| Compound | Symmetry | Theory | Theoretical smallest direct gap [eV] |
|---|---|---|---|
| CaZrHf₂O₇ | #5 | HSE06 | 6.305 |